First-principles data

A neutral Zr-site vacancy (VZr) (site 2 of 2) in tetragonal GeO8SiZr2 (I-4, no. 82) (24-atom host supercell) was studied in PBEsol, where its net μ_spin per cell equals 4 Bohr magnetons and its largest atomic spin magnetic moment equals 0.545 Bohr magnetons.